Simulation summary

monoanion [La(C6H5O7)(OH)(H2O)5]⁻ in water solution, square antiprismatic, singlet, ligand bound by 2 carboxyl O, protonated at alcohol O; ligand, in any protonation state: citrate / ωB97M-V/SMD//B3LYP-D4 with no outer waters / IAO charge on La 1.64 e / IAO charge on the citrate ligand -2.37 e / average intrinsic atomic orbital (IAO) charge per coordinated water molecule 0.07 e / IAO charge on the hydroxide ligand -0.61 e / highest IAO charge on any H atom 0.425 e